Simulation summary

When non-crystalline Se0.71Sb0.22Ge0.07 is calculated with r²SCAN+rVV10 (remark: a learned potential made the glass), the density (d) is 4.801 g/cm3, the Young's modulus of elasticity is 17.3 GPa, the average coordination number is 2.42, the average bond length is 2.529 angstrom and the formation energy per atom (E_form) is -0.118 eV atom⁻¹. When non-crystalline Ge0.38S0.33Te0.29 is calculated with r²SCAN with HSE06's shift (remark: a learned potential made the glass), the refractive index at a wavelength of 1550 nm is 3.165. When non-crystalline Zr0.69Ta0.31O2.16 is calculated with r²SCAN with HSE06's shift (remark: a learned potential made the glass), the calculated Tauc optical gap is 4.88 eV and the refractive index at a wavelength of 633 nm is 2.166. When non-crystalline Si0.62B0.38O1.81 is calculated with r²SCAN with HSE06's shift (remark: a learned potential made the glass), the calculated Tauc optical gap is 8.31 eV and the refractive index at a wavelength of 633 nm is 1.464. We ran r2SCAN on non-crystalline Ge0.45Te0.39Se0.16 (remark: a learned potential made the glass) and found that its static relative permittivity is 23.8. When non-crystalline Ta0.62Te0.38O2.31 is calculated with r2SCAN (remark: a learned potential made the glass), the static relative permittivity is 19.3. When non-crystalline Te0.48Ge0.31Se0.21 is calculated with r²SCAN with HSE06's shift (remark: a learned potential made the glass), the refractive index at a wavelength of 1550 nm is 3.721. We ran r2SCAN on non-crystalline Zn0.53Ge0.25Si0.13Sn0.09O1.47 (remark: a learned potential made the glass) and found that its static relative permittivity is 11.4. We ran HSE06 on non-crystalline Te-Si (20 at.% Si, balance Te) (remark: a learned potential made the glass) and found that its calculated gap without tail states is 1.50 eV. When non-crystalline As0.46Se0.34Ge0.2 is calculated with r2SCAN (remark: a learned potential made the glass), the static relative permittivity is 13.0. We ran r²SCAN with HSE06's shift on non-crystalline Hf0.85Mg0.1La0.05O1.88 (remark: a learned potential made the glass) and found that its calculated Tauc optical gap is 5.42 eV and its refractive index at a wavelength of 633 nm is 2.074. When amorphous Co65B24P6Fe5 is calculated with r2SCAN (remark: a learned potential made the glass), the density (d) is 7.911 g/cm3, the average coordination number is 11.9, the average bond length is 2.375 angstrom and the formation energy per atom (E_form) is -0.0559 eV atom⁻¹. When non-crystalline Nb0.78Ga0.15Si0.07O2.32 is calculated with r2SCAN (remark: a learned potential made the glass), the static relative permittivity is 20.0. We ran r²SCAN with HSE06's shift on non-crystalline Se0.47As0.33Ag0.2 (remark: a learned potential made the glass; this method failed a lab check: Tauc gap, between like materials) and found that its calculated Tauc optical gap is 0.908 eV. We ran r²SCAN with HSE06's shift on non-crystalline Ta0.83Hf0.1Al0.07O2.38 (remark: a learned potential made the glass) and found that its calculated Tauc optical gap is 4.70 eV and its refractive index at a wavelength of 633 nm is 2.090. We ran r2SCAN on non-crystalline Al0.42Hf0.37Zr0.21O1.79 (remark: a learned potential made the glass) and found that its static relative permittivity is 16.6.